Computed values

With a mean-field microkinetic model on RPBE//rev-vdW-DF2 (worse than guessing on published processes), we obtain for thermal ALD of Mo on Mo(110) using CpMo(CO)2(η3-C3H5) followed by NH₃ (doses: 10 Pa for 2 s then 100 Pa for 10 s, with 5 s purges) (remark: this model missed its lab check; the precursor already loosens a ligand as it lands; the model has no sink for the precursor's carbon, so any that stays limits growth; no growth of Mo, with solid C favoured; that may be false, as this functional puts deposition too far uphill) a net Mo growth per cycle (100 °C) of 0.00 atoms/nm², a net Mo growth per cycle (200 °C) of 0.00 atoms/nm², a net Mo growth per cycle (300 °C) of 0.00 atoms/nm² and a net Mo growth per cycle (400 °C) of 0.00 atoms/nm².

With a mean-field microkinetic model on r2SCAN+rVV10//rev-vdW-DF2 (worse than guessing on published processes), we obtain for Mo₃Si thermal ALD with alternating MoBr₄ and SiH₂Cl₂ pulses, MoBr₄ first, on Si-terminated Mo₃Si(110) (doses: 10 Pa for 2 s then 100 Pa for 10 s, with 5 s purges) (remark: this model missed its lab check; growth from the precursor alone may be false; some by-products' volatility is assumed; self-limited growth, off the film's composition; the amount may depend on the film's assumed reach) a net Mo growth per cycle (300 °C) of 13 atoms/nm² and a net Si growth per cycle (300 °C) of 27 atoms/nm².

With a mean-field microkinetic model on RPBE//rev-vdW-DF2 (worse than guessing on published processes), we obtain for thermal ALD of MoSi₂ on Si-terminated tetragonal MoSi₂(112) using MoCl₅ and then Si₂H₆ (doses: 10 Pa for 2 s then 100 Pa for 10 s, with 5 s purges) (remark: this model missed its lab check; some by-products' volatility is assumed; saturation is unsure, as dense layers rebuild the surface; no growth of MoSi2, with solid MoCl2 favoured; that may be false, as this functional puts deposition too far uphill) a net Mo growth per cycle (100 °C) of -0.011 atoms/nm² and a net Si growth per cycle (100 °C) of -0.023 atoms/nm².